DFT results

BEEF-vdW gives Zr2ScRh3 (No. 71) (remark: doubtful: it includes the strain energy of another functional's geometry) an energy of formation of -0.84 eV/atom. PBEsol gives BaTa2Sb2O11 (Cm) an energy of formation of -2.20 eV/atom. r2SCAN gives Hf5In2Sn (No. 139) an energy of formation of -0.28 eV/atom. LDA gives MgMnCuPt (No. 216) (remark: not the ground state) an energy of formation of -0.15 eV/atom. MACE-MPA-0 (machine-learned potential) predicts that La3Ag2NiGa2Sn (No. 8) has an energy of formation of -0.51 eV/atom. r2SCAN+rVV10 gives CdSn2O2Br2 (No. 12) an energy of formation of -1.32 eV/atom. r2SCAN gives MnNi2Ga3 (No. 123) (remark: not the ground state) an energy of formation of -0.31 eV/atom. optB88-vdW predicts that MoPt2Se5Te (Cm) (remark: doubtful: it includes the strain energy of another functional's geometry) has an energy of formation of -0.26 eV/atom.